We ran r2SCAN on Ca2CdTeO6 (space group R3, no. 146) and found that its density is 5.236 g/cm³, its mean distance to the nearest neighbour is 2.039 Å, its lattice constant a is 5.672 Å, its lattice constant c is 14.21 Å and its mean distance from the Ca site to its 6 nearest neighbours is 2.400 Å.

When CoPd3Ni4 (space group P4/mmm, no. 123) is calculated with PBEsol+SOC, the density of states within about 0.2 eV of the Fermi level is 1.441 states/eV per atom, the largest spin moment on one atom is 1.788 μB and the largest orbital moment on one atom, in size is 0.080 μB.

When HgCd2Te3 (space group Pmn2_1, no. 31) is calculated with HSE06, the density is 6.329 g/cm³, the mean distance to the nearest neighbour is 2.841 Å, the lattice constant a is 4.644 Å, the lattice constant b is 13.93 Å, the lattice constant c is 6.558 Å and the mean distance from the Hg site to its 4 nearest neighbours is 2.842 Å.

We ran HSE06 on InAl5P3Bi3 (space group P3m1, no. 156) (on the lattice of InAl5P3Sb3) and found that its calculated band gap is 0.0 eV.